First-principles data

- orthorhombic Mg₂₄Zn₄CrV₃O₃₂ (Fmmm): r2SCAN+U density 4.27 g/cm³, energy above competing phases 68 meV/atom
- trigonal magnesium palladium thallium antimonide MgPd₃TlSb (P3m1): r2SCAN+rVV10 volume 17.6 Å³/atom
- BeCN2 (I-4m2): r²SCAN calculated band gap 4.14 eV
- cubic nickel boride Ni₂B (Fm3̄m), (111) face: r²SCAN (remark: on (111), next to Ni) barrier to splitting gaseous CH4 in r2SCAN 1.38 eV, barrier to splitting adsorbed CH4 in r2SCAN 1.47 eV, transition-state energy for splitting CH4 in r2SCAN 1.38 eV
- Cs3Na2GeAs3 (C2/m): rev-vdW-DF2 calculated band gap 0.62 eV
- monoclinic NbMoAs₂S₄ (P2₁/c): r²SCAN energy of formation -0.79 eV/atom
- orthorhombic CaGe₂O₅ (Pbam): r²SCAN electronic permittivity by r2SCAN 3.62
- monoclinic Na₂HgSiO₄ (Pc), H in an interstitial position: the study of a defect in DD-RSH-CAM (with r2SCAN's lattice and size correction) interstitial hydrogen's donor level below the conduction-band bottom, by DD-RSH-CAM 0.67 eV, defect's acceptor level by DD-RSH-CAM, above the valence-band top 4.49 eV, defect's deepest level by DD-RSH-CAM, from the nearer band edge 0.67 eV, formation energy of interstitial H⁺ at the valence-band top, from H2 gas, by DD-RSH-CAM -3.24 eV
- monoclinic Cs₆BaBi₄Zr₄O₁₈ (P2/m): r²SCAN net moment 0.00 μB/atom
- cubic VTc₂Ga intermetallic (Fm3̄m), (311) face: r2SCAN+rVV10 surface energy 2.80 J/m2
- hexagonal Zr₂MoAl₃ intermetallic (P6₃/mmc): r²SCAN volume 17.9 Å³/atom
- Mn2O(AsO4) (Pnnm): r2SCAN+U shear modulus 37 GPa, Young's modulus 97 GPa
- trigonal magnesium zinc oxide MgZn₇O₈ (P3m1): HSE06 (remark: or more) least vertical distance from the electrons' band to the next, near its edge, in HSE06 3 eV
- monoclinic rhodium platinum germanide RhPt₅Ge₂ (P2₁/m): r²SCAN volume 15.1 Å³/atom
- ReB2-type MnB₂ (P6₃/mmc): r²SCAN net moment 0.00 μB/atom; vs experiment: MnB2 (AlB2 type, P6/mmm): saturation moment per atom = 0.0833 μB (bulk magnetic measurements)
- monoclinic Ti₈O₂N₃ (C2/m), (201̄) face: the study of adsorption in HSE06 (starting from r2SCAN's structures) adsorption energy of H by HSE06 -0.95 eV
- orthorhombic ScSnS₂Br (Pnma): G0W0 with the Wannier-Mott model (from r2SCAN) (remark: with the binding by the Wannier-Mott model) calculated optical gap by G0W0 and the Bethe-Salpeter equation 2.76 eV, energy of the lowest direct exciton by G0W0 and the Bethe-Salpeter equation 2.76 eV
- triclinic barium strontium titanium oxide Ba₂SrTi₃O₉ (P1̄): HSE06 energy of formation -3.19 eV/atom
- orthorhombic Zn(OH)Cl (Pbca): r2SCAN+rVV10 shear modulus 14 GPa, Young's modulus 39 GPa
- orthorhombic BaCaSiO₄ (Pnma): an estimate of Ce³⁺'s light (r2SCAN+U ΔSCF and a learned potential's force constants) (remark: in a strongly distorted host) estimated Stokes shift of Ce³⁺ 0.36 eV, estimated width of each of Ce³⁺'s two emission bands at 300 K 237 meV
- tetragonal manganese aluminum silicide Mn₂Al₃Si (P4mm): r²SCAN energy of formation -0.22 eV/atom
- tetragonal cadmium indium telluride CdIn₂Te₄ (P4̄2m): r2SCAN+rVV10 shear modulus 15 GPa, Young's modulus 39 GPa
- orthorhombic KPt₂Sn intermetallic (Pmmn): r²SCAN density 9.28 g/cm³, cohesive energy 4.23 eV/atom, states at Fermi level 0.351 per eV per atom
- Zr14N15 (P-3m1): r²SCAN shear modulus 132 GPa, Young's modulus 336 GPa